Calculated properties

We ran HSE06 on KAg2RhCl6 [R-3] and found that its calculated electronic band gap is 3.1 eV.
We ran HSE06 on RbV(HPO₃)₂ [Cmc2₁, no. 36] and found that its calculated electronic band gap is 3.0 eV.
We ran HSE06 on C₂H₆Br₂SSe [P2₁/c, no. 14] and found that its calculated electronic band gap is 3.3 eV.
We ran HSE06 on Li(N₂H₄)₂(BH₄) [Pca2₁, no. 29] and found that its calculated electronic band gap is 7.1 eV.